{"formula": "AgCd₂InS₄", "sg": "I4̄2m", "case": "ε_biax = -4.5% in the (001) plane, all other strains zero", "xc": "r2SCAN meta-GGA", "remark": "without LO-TO splitting", "top zone-centre optical mode [cm⁻¹]": 351}
{"formula": "Ba₂CdF₆", "sg": "P3̄m1", "xc": "SevenNet-0+D3(BJ) (machine-learned potential)", "remark": "without LO-TO splitting", "top zone-centre optical mode [cm⁻¹]": 426}